DFT results

* Au14SnAs (Amm2): r2SCAN volume 18 Å³/atom